Computed values

[DFT-r2SCAN] tetragonal In2SeS2 (space group I41/amd, #141): G = 23 GPa, elastic modulus (E) = 60 GPa
[r2SCAN+rVV10] orthorhombic Rb4Ta5W10N20 (space group Amm2, #38): G = 98 GPa, elastic modulus (E) = 257 GPa
[DFT-r2SCAN] V4CrRu6Te (space group I4/mmm): G = 44 GPa, elastic modulus (E) = 109 GPa
[r2SCAN+rVV10] monoclinic NaAgMgSiO4 (space group Pc, #7): G = 35 GPa, elastic modulus (E) = 95 GPa
[DFT-r2SCAN] triclinic Y3AgO6 (space group P-1, #2): G = 68 GPa, elastic modulus (E) = 177 GPa
[DFT-PBEsol] hexagonal RbTa7Mo2N10 (space group P-6m2, #187): G = 186 GPa, elastic modulus (E) = 461 GPa
[r2SCAN+rVV10] trigonal In4SeS3 (space group P3m1, #156): G = 17 GPa, elastic modulus (E) = 42 GPa
[DFT-PBEsol] trigonal K2Mo6Se3S3 (space group P-3, #147): G = 20 GPa, elastic modulus (E) = 50 GPa
[DFT-r2SCAN] Pd2Pt3Hg2Bi4 (space group R-3m): G = 22 GPa, elastic modulus (E) = 61 GPa
[DFT-r2SCAN] CsCl-type ScRh: G = 65 GPa, elastic modulus (E) = 171 GPa
[DFT-PBEsol] MAX-phase chromium germanium carbide: G = 92 GPa, elastic modulus (E) = 241 GPa; vs observed: shear modulus = 80 GPa (211 MAX phase), Young's modulus = 245 GPa
[DFT-r2SCAN] tetragonal ZnBeSi2N4 (space group I-4, #82): G = 151 GPa, elastic modulus (E) = 370 GPa
[r2SCAN+U] Ba24Co7O36(CO4) (space group P-4m2): G = 37 GPa, elastic modulus (E) = 95 GPa
[DFT-r2SCAN] orthorhombic Ga3AlO6 (space group Pna21, #33): G = 84 GPa, elastic modulus (E) = 222 GPa
[DFT-r2SCAN] hexagonal Ti2TaO2N (space group P-6m2, #187): G = 159 GPa, elastic modulus (E) = 393 GPa
[r2SCAN+rVV10] cubic LiNiCuSn (space group F-43m, #216): G = 36 GPa, elastic modulus (E) = 97 GPa
[DFT-r2SCAN] rhombohedral Sr3LuScO6 (space group R-3c, #167): G = 62 GPa, elastic modulus (E) = 155 GPa
[DFT-r2SCAN] tetragonal CuMgBeAlS4 (space group I-4, #82): G = 37 GPa, elastic modulus (E) = 95 GPa
[DFT-r2SCAN] HfSn2O4 (space group P42/mbc): G = 21 GPa, elastic modulus (E) = 56 GPa
[DFT-r2SCAN] IrIn3 (space group P42/mnm): G = 53 GPa, elastic modulus (E) = 134 GPa
[r2SCAN+U] rhombohedral Mg3Mn3V4O16 (space group R32, #155): G = 57 GPa, elastic modulus (E) = 145 GPa
[DFT-r2SCAN] hexagonal Hf2Ga (space group P63/mmc, #194): G = 59 GPa, elastic modulus (E) = 153 GPa
[r2SCAN+rVV10] MgCdZn2Se4 (space group R3m): G = 21 GPa, elastic modulus (E) = 56 GPa
[DFT-r2SCAN] tetragonal Ba5Nb6O18 (space group P4/mmm, #123): G = 105 GPa, elastic modulus (E) = 266 GPa